DFT results

| formula | case | method | remark | impurity segregation energy with respect to the substitutional position in bulk W (negative = attractive) [eV] |
|---|---|---|---|---|
| molybdenum at the [1-10] tilt Σ3 (111) symmetric coincidence-site-lattice grain boundary in BCC W | W substitutional site, 2.9 Å off the boundary plane, 1 solute/0.70 nm² | r2SCAN | this method missed its lab check | 0.01 |